AuCu₂Hg [I4̄m2, No. 119]
functional: BEEF-vdW
computed band gap Eg: 0.00 eV

C₂H₁₀N₂O₅ [P2₁2₁2, No. 18], +2.4% biaxial strain in the (100) plane
functional: SevenNet-0+D3(BJ) (machine-learned potential)
E_strain: 1.697 meV atom⁻¹
mean in-plane normal stress in the tension-positive convention: 1.362 GPa

Mg4MnPd5 [P4/mmm]
functional: MS-B86bl
remark: not the ground state
magnetic moment: 0.46 μB/atom

Pb₄SrTe₅ [R3̄m, No. 166], +1.6% biaxial strain in the (0001) plane
functional: r2SCAN meta-GGA
cell length a: 4.724 Å
c-axis length: 56.09 Å
ρ: 7.143 g/cc
average nearest-neighbor distance: 3.301 Å
minimum first-shell distance around Sr: 3.351 Å
distance from Sr to its farthest first-shell neighbor: 3.351 Å

SrAuO₂ [P4/mmm, No. 123]
functional: r2SCAN meta-GGA
remark: doubtful: two programs disagree under PBEsol
average nearest-neighbor distance: 2.264 Å
mean bond length between the Au site and its 4 nearest neighbours: 2.116 Å

Nb₂MoSe₄Te₂ [P3m1, No. 156]
functional: r²SCAN+rVV10
N(E) within ~0.2 eV of EF: 0.755 states/eV per atom

Li2NiO2 [P-3m1], spins parallel
functional: PBEsol+U
computed band gap Eg: 3.36 eV

Ruddlesden–Popper Sr3V2O7 [I4/mmm], +1.2% uniaxial strain along [100]
functional: PBEsol+DMFT
maximum PM-phase persistent d-shell moment: 0.497 μ_B
max. d-shell μ_inst: 1.580 μ_B
quasiparticle mass renormalization: 1.763

tetragonal CHN, at 3 GPa
functional: r²SCAN+rVV10
conduction-band effective mass: 1.14 m_e

Li₂NbF₆ [P312, No. 149]
functional: r2SCAN meta-GGA
formation enthalpy: -3.19 eV atom⁻¹

Pd₂Ni₃In₂ [C2/m, No. 12], +1.5% shear strain between [100] and [010]
functional: r2SCAN meta-GGA
N(E) within ~0.2 eV of EF: 0.668 states/eV per atom
E_strain: 0.634 meV atom⁻¹
shearing stress: 0.956 GPa

Fe2PtAlC [P4/mmm]
functional: DFT (PBEsol)
magnetic moment: 0.54 μB/atom

Mn₃Ni₅ [Cmmm, No. 65]
functional: SOGGA
remark: doubtful: it includes the strain energy of another functional's geometry
formation enthalpy: 0.00 eV atom⁻¹

Ge₂Si₃C₂ [R3m, No. 160]
functional: DFT (PBEsol)
computed band gap Eg: 0.00 eV

C₄HN₅ [P2₁/c, No. 14], +1.5% uniaxial strain along [100]
functional: rVV10
mh* (harmonic average over directions): 5.840 m_e

MgHgSe₂ [C2/c, No. 15]
functional: r2SCAN meta-GGA
remark: doubtful: it relaxed to a cell whose proportions differ from the given one's by over 8%
V/N: 26.3 Å^3/atom